PBE gives WMo7N8 in P2/m a cell volume per atom of 10 A^3/atom. LDA gives FeCoB2 in I-4m2 (-2.25% biaxial strain in the (001) plane) a D(E) averaged from about 0.2 eV below to about 0.2 eV above EF of 0.609 states/eV per atom, a spin polarisation near the Fermi level of -39.75 % and a maximum local spin moment of 1.360 μ_B.